| formula | symmetry | functional | average volume per atom [Å3/atom] |
|---|---|---|---|
| Ta2GeSeTe | P3m1, trigonal | vdW-DF-cx | 22.3 |